Calculated properties

A sheet of BiSb3Te6 in Cm (2 layers) was studied in PBE+D3(BJ), where its CBM depth below vacuum equals 4.30 eV.